Formula  Functional  Most stable charge with Fermi level in mid gap [e]
substrate-free 1L 2H-WS2 containing an intralayer Ti interstitial  r2SCAN+rVV10  0.00